Calculated properties

[ωB97M(2) with measured sublimation enthalpies] reaction W(CO)6(g) + 2 (CH3)3CNH2(g) → W(s) + 11/4 CH3C(CH2)CH3(g) + 3 CO2(g) + N2(g) (remark: the same calculation in ωB97M-V missed its lab check): reaction enthalpy at 298 K = 0.17 eV
[CCSD(T) with measured sublimation enthalpies] reaction Ir(CH₂CHCH₂)₃(g) + 3/2 CH₃OH(g) → Ir(s) + 3 CH₃CHCH₂(g) + 3/2 HCHO(g): reaction enthalpy at 298 K = -0.34 eV
[ωB97M-V with measured sublimation enthalpies and rev-vdW-DF2's formation energy of the solid] reaction 2 NiCp(NO)(g) + 15/2 Al(CH3)2Cl(g) → Ni2Al3(s) + 2 AlCp(g) + 5/2 AlCl3(g) + 2 CO(g) + 3 H2(g) + N2(g) + 13 CH3(g) (remark: this method missed its lab check): reaction enthalpy at 298 K = 17.76 eV